First-principles data

hybrid DFT (HSE06) predicts that the carbon–hydrogen complex (C_B–H_i) in zincblende BN (charge +1, spin 1/2, about C3v symmetry, nucleus: B with 4 N at 1.53 to 1.57 Å, 3.0 Å from the atom with the most spin, mean of 3 alike) has a nuclear quadrupole coupling constant of ¹¹B of -0.36 MHz, an electric field gradient asymmetry parameter of 0.20, a Voronoi spin population of the atom of -0.001 electrons, a local s-channel spin population (PAW-sphere projection) of -0.001 electrons and a spin-up minus spin-down p occupation in the atom's PAW sphere of -0.004 electrons.